Computed values

Crystal & Space group & Theory & Result \\
\hline
C8H12FN7O3 & P-1 & r²SCAN+rVV10 & electrons per atom (filled shells, N 2p) 3.9; band centre from the valence band top (filled shells, N 2p) -5.39 eV; electrons per atom (filled shells, F 2p) 5.2; band centre from the valence band top (filled shells, F 2p) -6.58 eV \\
Ba2IrS & P21/m & r²SCAN+rVV10 & permittivity at 633 nm (ε1) 8.7; permittivity at 633 nm (ε2) 7.7 \\
RuScSr2O6 & C2/m & r²SCAN & shear modulus 67.7 GPa; Young's modulus 179 GPa; Poisson ratio 0.32; density 5.48 g/cm³; hydrostatic bulk modulus 165 GPa; universal anisotropy index 0.83 \\
SnSr & Pnma & r²SCAN & reflectance (450 nm) 43 %; reflectance (550 nm) 46 %; reflectance (633 nm) 48 %; reflectance (650 nm) 47 % \\